Computed values

trigonal Zn5MgTe6 [P-31m, No. 162]; WC (remark: doubtful: it includes the strain energy of another functional's geometry); mixing enthalpy with respect to P63/mmc MgTe and P63/mmc ZnTe: 16.73 meV per atom